First-principles data

| formula | symmetry | functional | result |
|---|---|---|---|
| Mg4SnSiO8 | No. 156 | MACE-MPA-0 (machine-learned potential) | minimum optical phonon frequency ω_min at the Γ point (imaginary modes negative) 94.79 cm^-1 |
| Ge2SeS | No. 123 | DFT (PBEsol) | minimum optical phonon frequency ω_min at the Γ point (imaginary modes negative) -113.2 cm^-1 |
| MgZnO2 | No. 156 | DFT (PBEsol) | minimum optical phonon frequency ω_min at the Γ point (imaginary modes negative) 130.8 cm^-1; ⟨ε∞⟩ 3.804 |
| LiMnSb2 | No. 129 | PET-OMat-S (machine-learned potential) | minimum optical phonon frequency ω_min at the Γ point (imaginary modes negative) -67.01 cm^-1 |